amorphous InGaZnO4 of low density (5.53 g/cm³), O atom (of a hydroxyl; neighbours Zn at 1.96 Å (which has 5 O), In at 2.12 Å (4 O); H at 0.967 Å; 0.97 Å from the defect) at interstitial H (charge -1; as a hydroxyl; nearest metals Zn at 2.4 Å, Ga at 2.5 Å, In at 2.5 Å, In at 2.8 Å and Ga at 3.2 Å) by LAK ΔSCF on r²SCAN geometries (remark: a learned potential made the glass; metals trap two of the electrons, and in HSE06 such forms are almost never as stable as charge +1; includes a lasting rearrangement of the glass; without the cell's charged background, about 0.2 eV higher per unit of positive charge) -> O 1s core-level shift (CLS) from the mean O binding energy in the pristine film 1.10 eV